formula	symmetry	system	functional	remark	result
orthorhombic Cu$_2$CdSnS$_4$ (copper cadmium tin sulphide)	Fmm2	-	r²SCAN	-	CBM effective mass 0.08 mₑ
A15 V3Pd	Pm-3n	Mo substituting for V, 16.7% Mo	r²SCAN	-	unit-cell parameter a 4.817 Å; average distance from the impurity site to the 14 nearest atoms 2.802 Å; volumetric strain based on volume per atom 2.295 %
(11-20) rhombohedral LiVSe$_2$ surface	R3m	16.8 Å thick	r2SCAN+rVV10	-	valence band maximum below the vacuum level 4.72 eV
cubic WAl$_{12}$	Im-3	Si replacing W (Si$_{W}$), 1-in-4 replacement	r²SCAN	-	density of electronic states g(E) within roughly 0.4 eV on either side of the Fermi level 0.308 states/eV per atom
In5PAs2Sb2	Imm2	(100) surface, 4.4 Å film	PET-OMat-S (machine-learned potential)	-	surface energy per unit area 0.34 J m-2
hexagonal CaYPd$_6$	P-6m2	neutral Ca antisite on the Y site (Ca$_{Y}$), 48-atom supercell, referenced to the pure elements	PET-OMAD-S (machine-learned potential)	-	formation energy E$_f$ 1.61 eV
(100) tetragonal Sc$_4$FeCo$_3$ surface	I4/mmm	6.5 Å thick	r2SCAN+rVV10	doubtful: it includes the strain energy of another functional's geometry	surface energy per unit area 1.86 J m-2
LaPd4Ga	Cmmm	In substituting for Ga, 1 in 6	GGA-PBEsol	-	substitution energy 0.60 eV
tetragonal Pt$_5$AlSn	P4/mmm	neutral interstitial Pt (Pt$_{i}$), 28-atom supercell, referenced to the pure elements	MACE-MPA-0 (machine-learned potential)	-	formation energy E$_f$ 0.42 eV
Ta3In	P4/mmm	(110) surface, 4.8 Å film	GGA-PBEsol	doubtful	density of electronic states g(E) within roughly 0.2 eV on either side of the Fermi level 1.195 states/eV per atom
Ba4PdCuZn2	P-6m2	(11-20) surface, 11.2 Å film	vdW-DF3-opt1	doubtful: it includes the strain energy of another functional's geometry	surface energy per unit area 0.58 J m-2
BaMg4Pd	Pmma	neutral Mg-on-Pd antisite, 24-atom cell, from the pure elements	GGA-PBEsol	-	formation energy E$_f$ 2.11 eV
trigonal Ta$_2$CrC$_3$	P-3m1	neutral Cr vacancy defect (Vac$_{Cr}$), simulation box of 48 atoms	GGA-PBEsol	-	density of electronic states g(E) within roughly 0.4 eV on either side of the Fermi level 0.434 states/eV per atom; spin polarization near the Fermi level 16.18 %; total spin magnetic moment of the cell 6.599 μ_B; maximum spin magnetic moment on a single atom 1.565 μ_B
hexagonal SrAuSn	P-6m2	-	GGA-PBEsol	-	density of electronic states g(E) within roughly 0.4 eV on either side of the Fermi level 0.347 states/eV per atom
orthorhombic KPO$_2$F$_2$ (potassium difluorophosphate)	Pnma	Ge replacing P (Ge$_{P}$), 1-in-4 replacement	r²SCAN	-	total spin magnetic moment of the cell 1 μ_B; maximum spin magnetic moment on a single atom 0.442 μ_B
B5N4P	Imm2	-	HSE06	-	theoretical largest gap near E$_F$ 1.374 eV; theoretical ε(lowest unoccupied) − ε(highest occupied) 1.374 eV
monoclinic CoRh$_2$Pd$_{12}$	C2/m	-	r²SCAN	-	mass density 11.66 g/cm³; average nearest-neighbor distance ⟨d$_{NN}$⟩ 2.707 Å; unit-cell parameter a 4.746 Å; cell parameter along the b axis 8.221 Å; c 11.36 Å; β angle of the conventional unit cell 97.96 degrees
(001) orthorhombic ScNiAl$_2$ surface	Cmcm	13.3 Å thick	GGA-PBEsol	-	surface energy per unit area 2.11 J m-2
MnSnF6	P-1	Cu substituting for Mn, 1 in 4	HSE06	-	unit-cell parameter a 5.522 Å; cell parameter along the b axis 5.557 Å; c 5.699 Å; average distance from the impurity site to the 6 nearest atoms 2.040 Å; volumetric strain based on volume per atom -3.232 %
triclinic TlSnCl$_3$ (thallium trichlorostannate)	P-1	Ga replacing Sn (Ga$_{Sn}$), 1-in-6 replacement	rVV10	-	unit-cell parameter a 4.198 Å; cell parameter along the b axis 8.330 Å; c 8.650 Å; average distance from the impurity site to the 5 nearest atoms 2.618 Å; volumetric strain based on volume per atom -1.278 %
InGa5Te3Se3	-	neutral Se vacancy (site 1 of 3) in a sheet, 36-atom cell	r²SCAN	-	theoretical largest gap near E$_F$ 1.665 eV; theoretical ε(lowest unoccupied) − ε(highest occupied) 1.665 eV
(110) tetragonal YHfIr$_2$ surface	P4/mmm	6.8 Å thick	LDA	-	work function Φ 4.18 eV
tetragonal TiIrCoAl	P4mm	Cu replacing Ir (Cu$_{Ir}$), 1-in-8 replacement	vdW-DF2	-	density of electronic states g(E) within roughly 0.4 eV on either side of the Fermi level 0.720 states/eV per atom
arsenopyrite-type iridium dinitride	-	Be replacing N (Be$_{N}$) (site 1 of 2), 1-in-24 replacement	r²SCAN	-	unit-cell parameter a 4.873 Å; cell parameter along the b axis 4.895 Å; c 4.921 Å; average distance from the dopant site to its nearest neighbor 1.484 Å; volumetric strain based on volume per atom 1.327 %